At the r²SCAN+rVV10 level, a free-standing 2D crystal of NiTa₂S₄ [P3̄m1] (2 layers thick) (remark: doubtful) shows a vacuum work function of 5.81 eV.
At the r²SCAN+SOC level, a (100)-oriented surface of InPd₂Y₂ [P4/mbm] (7.7 Å thick film) shows a surface energy of 1.41 J m⁻².
At the DFT (r2SCAN) level, a neutral Y vacancy (site 4 of 4) in Y5Ga3 [C2/m] (32-atom cell) shows a mean radial shift ⟨Δr⟩ of the defect's first neighbours (negative if inward) of 0.169 angstrom and a maximum host-atom displacement of 0.425 angstrom.
According to WC, a (110)-oriented surface of CuW₄Ta₅ [P4/mmm] (9.1 Å thick film) has an average DOS within approximately ±0.2 eV of the Fermi level of 0.871 states/eV per atom.
At the CAM-B3LYP level, a neutral Se vacancy in CaAl2S2Se2 [Cccm] (56-atom cell) shows a calculated maximum bandgap in the neighbourhood of the Fermi energy of 5.763 eV and a calculated highest occupied to lowest unoccupied eigenvalue gap of 5.763 eV.
According to PBEsol+DMFT, HfMnPd6 [P63/mmc] has a maximum dynamically screened moment of a d shell in the paramagnetic state of 4.025 Bohr magnetons and a max. instantaneous d moment of 4.114 Bohr magnetons.
At the hybrid DFT (HSE06) level, P at the Sb position (site 2 of 3) in ordered In₀.₄Al₀.₆Sb [I4̄m2] (1 of 15 replaced) shows a calculated maximum bandgap in the neighbourhood of the Fermi energy of 1.367 eV and a calculated highest occupied to lowest unoccupied eigenvalue gap of 1.367 eV.
According to DFT (r2SCAN), a (101̄0)-oriented surface of InZnNi₄Hf₂ [P3̄m1] (7.2 Å thick film) has an average distance from each atom to its closest neighbor of 2.407 angstrom, a geometric slab thickness excluding atomic radii of 5.823 angstrom and a minimum distance between any two atoms of 2.289 angstrom.
According to DFT (LDA), Zn at the Ag position in AgK₂Sb [Cmcm] (1 of 8 replaced) (remark: doubtful: it includes the strain energy of another functional's geometry) has a substitution energy E_sub of 0.67 eV.
At the v2-sregTM level, Sc₂Te [P4/nmm] shows a calculated energy gap of 0.00 eV.
At the MACE-MPA-0 (machine-learned potential) level, a neutral Al monovacancy in Al₃PdCa₂ [R3̄m] (24 atoms per supercell, pure elements as reference) shows a formation enthalpy of 1.44 eV.
In experiments on bulk GaMo2C (MAX phase, P63/mmc), the band gap is 0 eV (a metal, no gap). At the hybrid DFT (HSE06) level, a (101̄0)-oriented surface of GaMo₂C MAX phase (5.3 Å thick film) shows a calculated energy gap of 0.00 eV.